Calculated properties

optB88-vdW//rev-vdW-DF2 run on CH₂OH adsorbed on the Mo(111) surface (remark: the same calculation in rev-vdW-DF2 missed its lab check) finished: formation energy E_f with respect to gaseous CH₄, H₂O and H₂ = 0.49 eV
rev-vdW-DF2 run on Al(CH3CH(CH2)CH3) adsorbed on Al-terminated Al3Ti(110) (remark: this method missed its lab check) finished: formation energy, ΔE_form, using solid Al, CH₄ gas and H₂ gas as references = 1.78 eV
HSE06 run on N_O in amorphous In-Ga-Zn-O (In:Ga:Zn = 1:1:4), at an O site originally bonded to Zn at 1.87 Å, Zn at 1.92 Å, Zn at 1.93 Å, In at 2.24 Å, Fermi level at the conduction band minimum, against ½N2 and ½O2 (remark: a learned potential made the glass; not checked against measurements, and a related check on crystals missed; one site in one model) finished: formation energy in charge state +1 = 5.46 eV, formation energy in charge state -1 = 4.22 eV
rev-vdW-DF2 run on atomic Ru adsorbed on Ru(0001) precovered with 9.8 NH per nm², 1.02 nm² cell (remark: this method missed its lab check on clean surfaces) finished: formation energy against Ru(s) = 2.37 eV, ΔE_ads relative to the clean surface (positive = weaker adsorption) = 1.03 eV
PBEsol on r2SCAN geometries run on TaN in No. 189, neutral tantalum vacancy defect (Vac_Ta) (remark: not checked against measurements) finished: formation energy referenced to bulk Ta = 2.95 eV
HISS run on interstitial chlorine in low-density amorphous InGaZnO₄ (5.24 g/cm³), at a site where it rests at charge -1 as a chloride ion, with Cl bonded to Zn at 2.31 Å, Zn at 2.53 Å, Fermi level at the conduction band minimum, against ½Cl2 (remark: a learned potential made the glass; not checked against measurements; one site in one model) finished: formation energy in charge state -1 = -2.30 eV
DD-PBE0 run on interstitial O₂ in amorphous InGaZnO_x (In:Ga:Zn = 2:1:1), at a site beside a void where it rests at charge 0 as a triplet O2 molecule, with O bonded to In at 2.61 Å, and O bonded to Zn at 2.30 Å, Fermi level at the conduction band minimum, against O2 gas (remark: a learned potential made the glass; not checked against measurements, and a related check on crystals missed; without dispersion; one site in one model) finished: formation energy in charge state 0 = 1.62 eV
r2SCAN+rVV10//rev-vdW-DF2 run on CH₃NH* on Co/Si-terminated CoSi(100) (remark: the same calculation in rev-vdW-DF2 missed its lab check; the slab's lower magnetic state isn't used) finished: formation energy E_f with respect to gaseous CH₄, NH₃ and H₂ = -0.11 eV
r2SCAN+rVV10//rev-vdW-DF2 run on SiH₂F adsorbed on the Ir(111) surface (remark: the same calculation in rev-vdW-DF2 missed its lab check) finished: formation energy E_f with respect to gaseous HF, SiH₄ and H₂ = -2.59 eV
HISS run on O at an interstitial site in amorphous Ga-Zn oxide (Ga:Zn = 1:5 at. ratio), at a site where it rests at charge 0 as a peroxide ion, with O bonded to Zn at 1.99 Å, Zn at 2.02 Å, and O bonded to Zn at 2.05 Å, Zn at 2.12 Å, Fermi level at the conduction band minimum, against ½O2 (remark: a learned potential made the glass; not checked against measurements, and a related check on crystals missed; one site in one model) finished: formation energy in charge state 0 = 0.61 eV, formation energy in charge state -2 = -2.72 eV
RPBE//rev-vdW-DF2 run on CH3NC adsorbed on Al-terminated γ-TiAl(110) (remark: the same calculation in rev-vdW-DF2 missed its lab check) finished: formation energy E_f with respect to gaseous CH₄, NH₃ and H₂ = 2.95 eV
rev-vdW-DF2 run on CH3C(N)NH adsorbed on Al/Co-terminated CoAl(110) (remark: this method missed its lab check) finished: formation energy E_f with respect to gaseous CH₄, NH₃ and H₂ = 1.28 eV
optB88-vdW//rev-vdW-DF2 run on atomic Si adsorbed on Mo/Si-terminated tetragonal MoSi2(110) (remark: the same calculation in rev-vdW-DF2 missed its lab check) finished: E_f (vs. SiH₄(g), H₂(g)) = -0.44 eV
HISS run on N_O in a-Ga₂O₃, at an O site originally bonded to Ga at 1.79 Å, Ga at 1.86 Å, Ga at 1.98 Å, Fermi level at the conduction band minimum, against ½N2 and ½O2 (remark: a learned potential made the glass; not checked against measurements, and a related check on crystals missed; a single hole may be bound too weakly; one site in one model) finished: formation energy in charge state 0 = 4.54 eV
rev-vdW-DF2 run on CH₃CCH₂ adsorbed on the Co(0001) surface (remark: this method missed its lab check; some starts fell apart, so it may be short-lived) finished: E_f (vs. CH₄(g), H₂(g)) = 2.30 eV
optB88-vdW//rev-vdW-DF2 run on CCHCHC on Si-terminated C54-TiSi₂(111) (remark: the same calculation in rev-vdW-DF2 missed its lab check; the surface itself rearranges) finished: E_f (vs. CH₄(g), H₂(g)) = 5.19 eV
r2SCAN+rVV10//rev-vdW-DF2 run on CH3N(C)CH2CO adsorbed on Ni(111) (remark: the same calculation in rev-vdW-DF2 missed its lab check) finished: ΔE_form (ref. CH₄(g), NH₃(g), H₂O(g), H₂(g)) = 5.18 eV
RPBE run on Rh adatom on fcc Rh(311), in a larger cell of 165 sites, ideal cut (remark: not checked against measurements) finished: ΔE_f (bulk reference) = 0.36 eV
RPBE//rev-vdW-DF2 run on SiH3 adsorbed on Si-terminated PtSi(011) (axes b < a < c) (remark: the same calculation in rev-vdW-DF2 missed its lab check) finished: E_f (vs. SiH₄(g), H₂(g)) = -0.59 eV
r2SCAN run on nitrogen incorporated in place of oxygen in an amorphous In-Ga-O network (In-to-Ga ratio of 1 to 2), at an O site originally bonded to Ga at 1.88 Å, Ga at 1.94 Å, Ga at 2.03 Å, Ga at 2.07 Å, Fermi level at the conduction band minimum, against ½N2 and ½O2 (remark: a learned potential made the glass; not checked against measurements, and a related check on crystals missed; one site in one model) finished: formation energy in charge state +1 = 5.93 eV, formation energy in charge state -1 = 4.20 eV
RPBE//rev-vdW-DF2 run on Al(EtCp)Cl adsorbed on Al/Ni-terminated NiAl(110) (remark: the same calculation in rev-vdW-DF2 missed its lab check) finished: formation energy w.r.t. Al(s) + CH₄(g) + HCl(g) + H₂(g) = 6.50 eV
RPBE//rev-vdW-DF2 run on NH on Si-terminated CoSi₂(111) (remark: the same calculation in rev-vdW-DF2 missed its lab check) finished: E_f (vs. NH₃(g), H₂(g)) = 0.66 eV
optB88-vdW//rev-vdW-DF2 run on Al(CH₃)₂Cl₂* on Al/Sc-terminated Al₃Sc(111) (remark: the same calculation in rev-vdW-DF2 missed its lab check; some starts fell apart, so it may be short-lived) finished: formation energy w.r.t. Al(s) + CH₄(g) + HCl(g) + H₂(g) = -3.06 eV
optB88-vdW//rev-vdW-DF2 run on CHOH on Al-terminated Al₃Ta(110) (remark: the same calculation in rev-vdW-DF2 missed its lab check) finished: formation energy E_f with respect to gaseous CH₄, H₂O and H₂ = 1.70 eV
HSE06 (relaxed in HSE06) run on fluorine incorporated in place of oxygen in an amorphous Ga-Zn-O network (Ga-to-Zn ratio of 1 to 2), at an O site originally bonded to Ga at 1.92 Å, Zn at 1.96 Å, Zn at 1.99 Å, Zn at 2.09 Å, Fermi level at the conduction band minimum, against ½F2 and ½O2 (remark: a learned potential made the glass; not checked against measurements; one site in one model; includes a lasting rearrangement of the glass) finished: formation energy in charge state +1 = -0.63 eV
r2SCAN run on O at an interstitial site in amorphous Ga-Zn oxide (Ga:Zn = 1:1 at. ratio), at a site where it rests at charge 0 as a peroxide ion, with O bonded to Zn at 2.10 Å, Ga at 2.25 Å, Ga at 2.27 Å, Zn at 2.34 Å, and O bonded to Zn at 1.98 Å, Zn at 2.06 Å, Zn at 2.06 Å, Fermi level at the conduction band minimum, against ½O2 (remark: a learned potential made the glass; not checked against measurements, and a related check on crystals missed; one site in one model) finished: formation energy in charge state 0 = 1.01 eV, formation energy in charge state -2 = -1.48 eV
RPBE//rev-vdW-DF2 run on SiH₂SiH₂ adsorbate on the Si termination of TiSi(210) (axis convention b < c < a) (remark: the same calculation in rev-vdW-DF2 missed its lab check) finished: E_f (vs. SiH₄(g), H₂(g)) = -0.76 eV
DD-PBE0 run on a-In-Ga-Zn-O (In:Ga:Zn = 1:3:2) containing an O_i defect, at a site where it rests at charge 0 as a peroxide ion, with O bonded to Ga at 1.87 Å, Zn at 2.06 Å, Zn at 2.44 Å, and O bonded to Zn at 1.94 Å, Zn at 1.99 Å, Fermi level at the conduction band minimum, against ½O2 (remark: a learned potential made the glass; not checked against measurements, and a related check on crystals missed; a single hole may be bound too weakly; one site in one model) finished: formation energy in charge state -1 = 0.24 eV
r2SCAN+rVV10//rev-vdW-DF2 run on CH3CHCH adsorbed on Si-terminated Mo5Si3(110) (remark: the same calculation in rev-vdW-DF2 missed its lab check) finished: E_f (vs. CH₄(g), H₂(g)) = 2.37 eV
rev-vdW-DF2 run on Mo₂N(001) slab (β phase, Mo/N termination) with MoBr₂ adsorbed (remark: this method missed its lab check) finished: formation energy, ΔE_form, using solid Mo, HBr gas and H₂ gas as references = -2.83 eV
optB88-vdW//rev-vdW-DF2 run on Ti(HBr)(NH₂)* on N/Ti-terminated TiN(100) (remark: the same calculation in rev-vdW-DF2 missed its lab check; some starts fell apart, so it may be short-lived) finished: formation energy w.r.t. Ti(s) + HBr(g) + NH₃(g) + H₂(g) = -0.61 eV
rev-vdW-DF2 run on CH3CH2CHC adsorbed on Si-terminated ZrSi2(021) (axes c < a < b) (remark: this method missed its lab check) finished: E_f (vs. CH₄(g), H₂(g)) = 3.16 eV